ZrHfZn [I4mm] by N12 => DOS near EF (about ±0.2 eV) 0.886 states/eV per atom, mean Fermi velocity ⟨vF⟩ 3.384 10⁵ m/s, GH 45.33 GPa, Young's modulus (Voigt–Reuss–Hill average) 119.3 GPa, elastic constant C11 168.4 GPa, elastic constant C12 57.94 GPa
MgNb2Ni3 [P4/mmm], on the lattice of MgNb2Ir3 by mBEEF => DOS near EF (about ±0.2 eV) 1.008 states/eV per atom
Ba-Au-In compound BaAu₂In₂ [I4/mmm, No. 139] by HSE06 hybrid DFT => DOS near EF (about ±0.2 eV) 0.480 states/eV per atom
TiTaHfRu3 [P3m1], on the lattice of TiTaNbRu3 by optB86b-vdW => DOS near EF (about ±0.2 eV) 0.633 states/eV per atom